wurtzite CdS (P63mc) with I on 2.78% of the S sites (5.5×10²⁰ cm⁻³) (periodic array of neutral dopants, at the undoped r2SCAN+rVV10 lattice, site symmetry 3m) was studied in r2SCAN (remark: not checked against measurements), where its mean bond distance between the iodine atom and its first neighbours equals 2.950 angstrom, its distance from I to its closest neighboring atom equals 2.941 angstrom, its longest bond distance from I to its first coordination shell equals 2.976 angstrom, its displacement Δr of I relative to the host lattice site equals 0.04 angstrom and its mean NN distance d$_{NN}$ of the replaced atom (undoped host) equals 2.534 angstrom.